Computed values

When triclinic AlAsGa₄PSb₃ in P1, no. 1 (P1 ordering, 60% unlike pairs) is calculated with HSE06 (remark: doubtful: it includes the strain energy of another functional's geometry), the total energy with respect to the P1 configuration with 80% unlike-atom pairs is 1.107 meV/atom.